Simulation summary

InGaZnO4 (amorphous, quench rate = 3 K/ps), O atom (bonded to 1 In and 2 Ga at 1.84 to 2.20 Å), quenched structure 2, no defects
functional: HSE06 on r²SCAN geometries
remark: such values missed their lab check; a learned potential made the glass
C_Q(¹⁷O): 4.92 MHz